Computed values

Task: estimate the r2SCAN+rVV10 result for TaSbS$_{4}$ in P2/m.
Answer: first-neighbor distance r(Ta–S) 2.43 Å and first-neighbor distance r(Sb–S) 2.64 Å